Calculated properties

Within r2SCAN+rVV10, a Ti atom (in C6H15O3Ti; bonded to 3 O, and to 2 O of the surface) of the adsorbed product of the step O-Ti(OiPr)3* + H2O → O-Ti(OH)(OiPr)2* + iPrOH (earlier: Ti(OiPr)4 binds at O-H and loses OiPr as iPrOH) on amorphous InGaZnO4 with 6.9 OH per nm² (coverage 0.86 per nm²) (remark: one small patch, and a learned potential made the glass; the surface is metastable, as it has a lower form; the product may have lower forms) is found to have a shortest Ti-O bond distance of 1.81 Å, a max. Ti-O bond distance of 2.06 Å, a d<sub>min</sub>(Ti_ads–O_surf) of 1.78 Å, a largest Ti(adsorbate)–O(surface) bond distance of 2.00 Å and a height relative to the topmost heavy atom of the surface before adsorption of 0.0 Å.
A surface Ti atom (bonded to 5 O, and to Cl of the adsorbate; 0.8 Å below the adsorbate-free surface's top heavy atom; one of 3 alike) beside intact adsorbed TiCl4 on bare anatase-phase TiO<sub>2</sub> (101) substrate (adsorbed at an areal density of 0.86/nm²) was studied in r2SCAN+rVV10, where its shortest Ti-O bond distance equals 1.86 Å, its max. Ti-O bond distance equals 2.05 Å and its length of the Ti-Cl bond to the adsorbed species equals 2.41 Å.